Computed values

According to r2SCAN+rVV10 shifted to the HSE06 gap, Cs₃LaPm₂Te₆ (C2/m, No. 12) has a refractive index along c* at a wavelength of 589 nm of 2.60, an index of refraction for b-polarized light (589 nm) of 2.83 and a real part of the refractive index for E ∥ a at 589 nm of 2.83.

At the r2SCAN+rVV10 shifted to the HSE06 gap level, Fr₃Cd₂Cl₇ (I4/mmm, No. 139) shows a real part of the refractive index at 589 nm with the electric field perpendicular to c of 1.79 and a refractive index nc at 589 nm of 1.80.

At the r2SCAN+rVV10 shifted to the HSE06 gap level, C₄H₃N₂O₃PZn (P2₁/c, No. 14) shows an index of refraction for b-polarized light (589 nm) of 1.66, a refractive index at 589 nm at 49° to the c axis of 1.85 and an index of refraction at 589 nm along a principal axis tilted 20° from a of 1.90.

According to r2SCAN+rVV10 shifted to the HSE06 gap, Na₂LiGdI₆ (C2, No. 5) has a refractive index n for 589 nm light polarised almost normal to the a–b plane of 1.94, an index of refraction at 589 nm along a principal axis tilted 3° from a of 1.95 and an index of refraction for b-polarized light (589 nm) of 1.95.

At the r2SCAN+rVV10 shifted to the HSE06 gap level, C₁₀H₈BCl₂N₂ (P1̄, No. 2) shows a refractive index at 589 nm in a direction 52° from the b axis of 0.94, an index of refraction at 589 nm along a principal axis tilted 24° from a of 1.24 and a refractive index at 589 nm at 32° to the c axis of 1.95.

At the r2SCAN+U shifted to the HSE06 gap level, NbMoO₄ (Cmmm, No. 65) shows a real part of the refractive index for E ∥ a at 589 nm of 3.44, an index of refraction for b-polarized light (589 nm) of 2.62 and a refractive index nc at 589 nm of 2.86.

At the r2SCAN shifted to the HSE06 gap level, K₃Tl₃MnO₈ (R3̄m, No. 166) shows a real part of the refractive index at 589 nm with the electric field perpendicular to c of 2.36 and a refractive index nc at 589 nm of 2.04.

According to r2SCAN shifted to the HSE06 gap, ScSeS (P1̄, No. 2) has a refractive index at 589 nm at 34° to the c axis of 3.03, an index of refraction at 589 nm along a principal axis tilted 15° from a of 3.14 and an index of refraction for b-polarized light (589 nm) of 5.26.

According to r2SCAN+rVV10 shifted to the HSE06 gap, TeSe₂ (P2, No. 3) has a refractive index at 589 nm at 10° to the c axis of 4.26, an index of refraction for b-polarized light (589 nm) of 4.38 and a RI at 589 nm (almost normal to the bc plane) of 5.31.

At the r2SCAN shifted to the HSE06 gap level, PrTa₃O₉ (P2₁/m, No. 11) shows a refractive index at 589 nm at 16° to the c axis of 2.11, an index of refraction at 589 nm along a principal axis tilted 19° from a of 2.18 and an index of refraction for b-polarized light (589 nm) of 2.22.

At the r2SCAN+rVV10 shifted to the HSE06 gap level, C₃₄H₃₅N₃O₂ (P1, No. 1) shows a refractive index at 589 nm in a direction 27° from the b axis of 1.64, an index of refraction at 589 nm along a principal axis tilted 12° from a of 1.82 and a refractive index at 589 nm at 39° to the c axis of 2.03.

At the r2SCAN shifted to the HSE06 gap level, SrAgAlF₆ (P3̄1c, No. 163) shows a real part of the refractive index at 589 nm with the electric field perpendicular to c of 1.47 and a refractive index nc at 589 nm of 1.45.

At the r2SCAN+U shifted to the HSE06 gap level, SrBi4Fe4TiO15 (Cm) shows a refractive index at 589 nm at 34° to the c axis of 2.28, an index of refraction for b-polarized light (589 nm) of 2.36 and an index of refraction at 589 nm along a principal axis tilted 37° from a of 2.42.

At the r2SCAN+rVV10 shifted to the HSE06 gap level, Rb₃LiS₂ (Ibam, No. 72) shows a real part of the refractive index for E ∥ a at 589 nm of 1.99, an index of refraction for b-polarized light (589 nm) of 1.93 and a refractive index nc at 589 nm of 1.91.

According to r2SCAN shifted to the HSE06 gap, Li₈USe₆ (R3̄, No. 148) has a real part of the refractive index at 589 nm with the electric field perpendicular to c of 2.18 and a refractive index nc at 589 nm of 2.21.

According to r2SCAN+U shifted to the HSE06 gap, Fe₂TiO₄ (C2/c, No. 15) has an index of refraction at 589 nm along a principal axis tilted 19° from a of 2.52, an index of refraction for b-polarized light (589 nm) of 2.57 and a refractive index at 589 nm at 36° to the c axis of 2.62.

According to r2SCAN+rVV10 shifted to the HSE06 gap, CoH4C6O3 (P-1) has a RI at 589 nm (almost normal to the bc plane) of 1.85, a refractive index at 589 nm in a direction 36° from the b axis of 1.87 and a refractive index at 589 nm at 34° to the c axis of 1.94.

At the r2SCAN+U shifted to the HSE06 gap level, BaV₈O₁₆ (P1̄, No. 2) shows a refractive index at 589 nm at 37° to the c axis of 2.03, an index of refraction at 589 nm along a principal axis tilted 31° from a of 2.22 and a refractive index at 589 nm in a direction 30° from the b axis of 2.40.

At the r2SCAN shifted to the HSE06 gap level, SrGa₁₂O₁₉ (P6₃mc, No. 186) shows a real part of the refractive index at 589 nm with the electric field perpendicular to c of 1.92 and a refractive index nc at 589 nm of 1.91.

According to r2SCAN shifted to the HSE06 gap, Cs2Li2CdF6 (C2/m) has a real part of the refractive index for E ∥ a at 589 nm of 1.49, an index of refraction for b-polarized light (589 nm) of 1.49 and a refractive index along c* at a wavelength of 589 nm of 1.50.

According to r2SCAN+U shifted to the HSE06 gap, TiVO₄ (Cmmm, No. 65) has a real part of the refractive index for E ∥ a at 589 nm of 2.63, an index of refraction for b-polarized light (589 nm) of 2.60 and a refractive index nc at 589 nm of 2.71.

At the r2SCAN shifted to the HSE06 gap level, PuVO₅ (C2/c, No. 15) shows an index of refraction for b-polarized light (589 nm) of 2.22, an index of refraction for 589 nm light polarized perpendicular to the bc-plane of 2.32 and a refractive index nc at 589 nm of 2.71.

At the r2SCAN+U shifted to the HSE06 gap level, HgZnCoF₆ (P3̄1c, No. 163) shows a real part of the refractive index at 589 nm with the electric field perpendicular to c of 1.66 and a refractive index nc at 589 nm of 1.64.

According to r2SCAN shifted to the HSE06 gap, K₂HgO₂ (I4/mmm, No. 139) has a real part of the refractive index at 589 nm with the electric field perpendicular to c of 1.71 and a refractive index nc at 589 nm of 2.12.